tetragonal Si2CGe (P-4m2), -1.5% strain along [100], no Poisson relaxation
functional: GFN1-xTB (tight binding)
remark: without LO-TO splitting
highest phonon wavenumber at q = 0 (without LO–TO splitting): 553 cm⁻¹

CaMg3As2N6 (P1)
functional: r2SCAN meta-GGA
remark: without LO-TO splitting
highest phonon wavenumber at q = 0 (without LO–TO splitting): 867 cm⁻¹

monoclinic NbLa2KO6 (C2/m)
functional: MACE-MPA-0 (machine-learned potential)
remark: without LO-TO splitting
highest phonon wavenumber at q = 0 (without LO–TO splitting): 745 cm⁻¹

Li2LaInO4 (I-42m)
functional: r2SCAN meta-GGA
remark: without LO-TO splitting
highest phonon wavenumber at q = 0 (without LO–TO splitting): 548 cm⁻¹

orthorhombic Ge3Si3C2 (Pmm2)
functional: PET-OMat-S (machine-learned potential)
remark: without LO-TO splitting
highest phonon wavenumber at q = 0 (without LO–TO splitting): 594 cm⁻¹

rhombohedral W5Nb2 (R-3m)
functional: PET-MAD-S 1.6 (machine-learned potential)
remark: without LO-TO splitting
highest phonon wavenumber at q = 0 (without LO–TO splitting): 219 cm⁻¹

TiSnS2Te2 (P3m1)
functional: rVV10
remark: without LO-TO splitting
highest phonon wavenumber at q = 0 (without LO–TO splitting): 310 cm⁻¹

AlVO4 (F-43m), -2% biaxial strain in the (001) plane
functional: BLYP+U
remark: without LO-TO splitting
highest phonon wavenumber at q = 0 (without LO–TO splitting): 1013 cm⁻¹